Relaxed structures from a DFT study of the aqueous cleavage of the Si-O bond of Si(CH3)(OH)2-OSi(OH)3 (a cluster model of a low-k organosilicate) by HF with HCl; 3 further explicit waters, its parts already together

They can include metastable forms and fragments. Learned potentials proposed many of the starting structures.

The reactants' complex (1 C, 1 Cl, 1 F, 16 H, 9 O and 2 Si atoms, singlet), relaxed in B3LYP-D4 in a continuum of water:
30
pbc="F F F"
C 0.27 -2.362 2.642
Si 0.637 -1.326 1.173
O 1.98 -1.867 0.409
O 0.949 0.262 1.569
O -0.645 -1.33 0.144
Si -1.334 -0.832 -1.233
O -2.697 0.032 -0.905
O -1.638 -2.192 -2.077
O -0.359 0.148 -2.102
F -1.069 1.693 2.5
Cl -0.036 3.21 -1.572
O 2.392 -0.205 -1.822
O 2.157 1.741 -0.167
O -2.202 2.366 0.513
H 0.044 -3.397 2.341
H 1.129 -2.377 3.331
H -0.601 -1.961 3.184
H 2.26 -1.404 -0.41
H 0.216 0.795 1.969
H -3.454 -0.426 -0.507
H -2.06 -2.124 -2.947
H -0.337 1.125 -1.949
H -1.576 1.995 1.626
H 1.697 1.204 0.577
H 1.479 -0.168 -2.189
H 3.003 -0.254 -2.574
H 2.397 1.041 -0.876
H 1.439 2.316 -0.594
H -2.512 1.551 0.05
H -1.53 2.748 -0.105

The products' complex (1 C, 1 Cl, 1 F, 16 H, 9 O and 2 Si atoms, singlet), relaxed in B3LYP-D4 in a continuum of water:
30
pbc="F F F"
C 0.136 3.387 -1.229
Si 0.44 1.692 -1.845
O -0.911 0.758 -1.995
O 1.456 0.892 -0.854
O -0.633 -2.67 -0.881
Si -1.554 -2.128 0.351
O -3.031 -2.824 0.256
O -1.799 -0.51 0.229
O -0.935 -2.47 1.823
F 1.106 1.759 -3.321
Cl 2.096 -1.874 2.316
O -1.062 1.244 2.135
O 1.91 -1.693 -0.797
O 1.396 0.99 1.76
H -0.309 3.345 -0.223
H -0.559 3.923 -1.895
H 1.077 3.957 -1.174
H -1.609 1.006 -2.621
H 1.651 -0.089 -0.946
H -3.103 -3.782 0.383
H -1.553 -0.063 -0.618
H 0.016 -2.281 2.004
H -1.428 0.588 1.485
H 0.308 -2.369 -0.933
H 0.366 1.104 1.98
H -1.357 0.947 3.011
H 2.136 -1.836 0.155
H 2.633 -2.085 -1.312
H 1.466 1.037 0.753
H 1.65 0.043 2.004

An intermediate (1 C, 1 Cl, 1 F, 16 H, 9 O and 2 Si atoms, singlet), relaxed in B3LYP-D4 in a continuum of water:
30
pbc="F F F"
C -1.973 -1.763 -0.957
Si -0.236 -1.574 -0.332
O 0.369 -1.601 -2.239
O 0.779 -2.873 -0.125
O 0.421 -0.065 -0.296
Si 1.294 1.141 0.298
O 0.344 2.471 0.079
O 1.758 0.992 1.846
O 2.658 1.194 -0.618
F -0.658 -1.539 1.364
Cl -0.167 1.859 4.076
O -2.05 0.414 2.32
O 2.83 -0.746 -2.564
O -2.336 1.918 0.323
H -2.042 -2.584 -1.687
H -2.687 -1.957 -0.144
H -2.277 -0.839 -1.474
H 0.268 -2.452 -2.695
H 0.813 -3.212 0.783
H 0.635 3.324 0.436
H 1.144 1.268 2.576
H 3.413 1.732 -0.334
H -1.539 -0.377 1.981
H 1.321 -1.298 -2.397
H -2.216 1.047 1.498
H -1.427 0.912 2.959
H 2.877 0 -1.921
H 2.968 -0.342 -3.435
H -2.869 2.706 0.513
H -1.417 2.242 0.167

An intermediate (1 C, 1 Cl, 1 F, 16 H, 9 O and 2 Si atoms, singlet), relaxed in B3LYP-D4 in a continuum of water:
30
pbc="F F F"
C 0.348 1.613 -2.325
Si -0.455 1.977 -0.678
O -2.133 2.085 -0.538
O 0.513 2.173 0.723
O -0.542 0.207 -0.232
Si -1.641 -0.811 0.391
O -3.156 -0.217 0.291
O -1.158 -0.988 1.973
O -1.662 -2.267 -0.339
F -0.363 3.71 -0.895
Cl 3.365 -0.755 1.878
O 0.84 -3.423 -0.787
O 1.715 -0.982 -0.582
O 0.805 0.59 2.623
H 1.427 1.441 -2.176
H 0.24 2.449 -3.031
H -0.065 0.701 -2.782
H -2.48 2.982 -0.651
H 0.785 3.087 0.893
H -3.117 0.729 0.009
H -1.603 -1.615 2.563
H -0.818 -2.761 -0.45
H 1.191 -4.047 -0.13
H 0.832 -0.466 -0.434
H 0.691 1.287 1.834
H 0.944 -3.861 -1.648
H 2.287 -0.902 0.257
H 1.47 -1.962 -0.693
H 1.678 0.108 2.447
H 0.062 -0.081 2.49

An intermediate (1 C, 1 Cl, 1 F, 16 H, 9 O and 2 Si atoms, singlet), relaxed in B3LYP-D4 in a continuum of water:
30
pbc="F F F"
C 1.032 0.099 -2.538
Si -0.284 0.75 -1.408
O -1.89 0.377 -1.588
O 0.218 1.472 0.093
O -0.217 -0.906 -0.372
Si -1.481 -1.782 0.305
O -2.244 -0.81 1.367
O -0.848 -3.121 0.971
O -2.514 -2.306 -0.834
F -0.41 2.296 -2.06
Cl 1.27 -2.301 3.103
O 0.626 3.94 0.491
O 2.135 -1.654 0.196
O -0.002 0.45 2.433
H 2.009 0.129 -2.029
H 1.104 0.706 -3.451
H 0.836 -0.947 -2.815
H -2.436 1.063 -1.999
H 0.368 2.491 0.196
H -1.652 -0.255 1.922
H -0.212 -2.992 1.718
H -2.792 -1.607 -1.452
H 1.452 4.245 0.081
H 0.747 -1.243 -0.183
H 0.201 1.021 1.011
H -0.066 4.511 0.118
H 2.05 -1.93 1.142
H 2.411 -2.452 -0.283
H 0.08 1.104 3.145
H 0.511 -0.348 2.722
